First-principles data

Pt₃TeS₅ (space group Cm), uniaxial strain ∥ [010]: -3%
functional: r2SCAN+D3(BJ)
energy relative to the unstrained cell: 7.886 meV/atom
uniaxial stress, positive in tension: -4.165 GPa

AcCsSeTe (space group R3m), -2.4% [0001] uniaxial strain, lateral dimensions fixed
functional: DFT-r2SCAN
energy relative to the unstrained cell: 3.435 meV/atom
uniaxial stress, positive in tension: -1.095 GPa

ordered Mg₀.₂₅Cd₀.₇₅O (space group P4̄3m), +1.5% [110] uniaxial strain, lateral dimensions fixed
functional: DFT-PBEsol
energy relative to the unstrained cell: 1.545 meV/atom
uniaxial stress, positive in tension: 2.203 GPa

ordered In₀.₂₅Ga₀.₅Al₀.₂₅As (space group Pmm2), under biaxial strain of +1.6% in the (001) plane, other dimensions fixed
functional: DFT-r2SCAN
energy relative to the unstrained cell: 5.802 meV/atom
mean in-plane stress, positive in tension: 2.324 GPa

ordered Rb₀.₅K₀.₅SbS₂ (space group C2), under biaxial strain of +1.6% in the (001) plane, other dimensions fixed
functional: PET-OMat-S+D3(BJ) (machine-learned potential)
energy relative to the unstrained cell: 1.876 meV/atom
mean in-plane stress, positive in tension: 0.593 GPa

RuO₂ (space group P4₂/mnm), (110) plane strained biaxially by +1%
functional: GFN1-xTB (tight binding)
energy relative to the unstrained cell: 2.134 meV/atom
mean in-plane stress, positive in tension: 3.178 GPa

L12 SnPd₃ (space group Pm3̄m), (001) plane strained biaxially by +2.4%
functional: vdW-DF2
energy relative to the unstrained cell: 7.399 meV/atom
mean in-plane stress, positive in tension: 2.714 GPa

AlGa₂As₃ (space group I4̄m2), under biaxial strain of +2% in the (001) plane, other dimensions fixed
functional: DFT-r2SCAN
energy relative to the unstrained cell: 8.946 meV/atom
mean in-plane stress, positive in tension: 3.104 GPa

ReB₂ (space group R3̄m), (101̄0) plane strained biaxially by -0.8%
functional: PET-OMAD-S (machine-learned potential)
energy relative to the unstrained cell: 2.533 meV/atom
mean in-plane stress, positive in tension: -5.724 GPa

rock-salt BaO (space group Fm-3m), -0.5% biaxial strain in the (110) plane
functional: DFT-PBEsol
energy relative to the unstrained cell: 0.494 meV/atom
mean in-plane stress, positive in tension: -0.703 GPa

Zn₄Mg₃S₅Se₂ (space group R3m), sheared by +2.4% between the [0001] and [112̄0] axes
functional: SevenNet-0+D3(BJ) (machine-learned potential)
energy relative to the unstrained cell: 0.707 meV/atom
shear stress: 0.435 GPa

33R-SiC (space group R3m), under biaxial strain of +3% in the (0001) plane, other dimensions fixed
functional: PET-OMat-S (machine-learned potential)
energy relative to the unstrained cell: 31.48 meV/atom
mean in-plane stress, positive in tension: 14.93 GPa

CoSi (space group Immm), sheared by +2.25% between the [010] and [001] axes
functional: GFN1-xTB (tight binding)
energy relative to the unstrained cell: 2.497 meV/atom
shear stress: 2.836 GPa

ordered Cd₀.₂₅Zn₀.₇₅Se₀.₅Te₀.₅ (space group Cm), (001) plane strained biaxially by +1.2%
functional: DFT-r2SCAN
energy relative to the unstrained cell: 1.875 meV/atom
mean in-plane stress, positive in tension: 0.910 GPa

ordered AlP₀.₅As₀.₅ (space group P4̄m2), uniaxial strain ∥ [001]: +1.2%
functional: PET-MAD-S 1.6 (machine-learned potential)
energy relative to the unstrained cell: 0.806 meV/atom
uniaxial stress, positive in tension: 0.979 GPa

PtZr₂S₆ (space group P3̄m1), uniaxial strain ∥ [11̄00]: +2%
functional: r2SCAN+D3(BJ)
energy relative to the unstrained cell: 3.887 meV/atom
uniaxial stress, positive in tension: 2.934 GPa

MgSr₂Sb₂ (space group Cmc2₁), uniaxial strain ∥ [001]: -1.6%
functional: PET-MAD-S 1.6 (machine-learned potential)
energy relative to the unstrained cell: 0.722 meV/atom
uniaxial stress, positive in tension: -0.413 GPa

wurtzite AlN (space group P6₃mc), (112̄0) plane strained biaxially by -0.75%
functional: DFT-PBEsol
energy relative to the unstrained cell: 1.506 meV/atom
mean in-plane stress, positive in tension: -2.961 GPa

Hf2ZrS6 (space group Cm), +2% uniaxial strain along [100], other dimensions held
functional: DFT-PBEsol
energy relative to the unstrained cell: 3.412 meV/atom
uniaxial stress, positive in tension: 2.476 GPa

In5As4Sb (space group R3m), +0.75% uniaxial strain along [11-20]
functional: DFT-r2SCAN
energy relative to the unstrained cell: 0.277 meV/atom
uniaxial stress, positive in tension: 0.469 GPa

PtZrHfSe₆ (space group P3m1), sheared by +3.38% between the [112̄0] and [11̄00] axes
functional: SCAN+rVV10
energy relative to the unstrained cell: 4.572 meV/atom
shear stress: 1.789 GPa

ordered ZnS₀.₂Te₀.₈ (space group R3m), sheared by +1.12% between the [112̄0] and [0001] axes
functional: DFT-r2SCAN
energy relative to the unstrained cell: 0.240 meV/atom
shear stress: 0.257 GPa

Co₄NbSc (space group F4̄3m), (110) plane strained biaxially by -1%
functional: PET-OMat-S (machine-learned potential)
energy relative to the unstrained cell: 2.536 meV/atom
mean in-plane stress, positive in tension: -3.180 GPa

ordered Mg₀.₅Hg₀.₅Se₀.₇₅Te₀.₂₅ (space group R3m), under biaxial strain of +2% in the (112̄0) plane, other dimensions fixed
functional: DFT-r2SCAN
energy relative to the unstrained cell: 7.388 meV/atom
mean in-plane stress, positive in tension: 1.919 GPa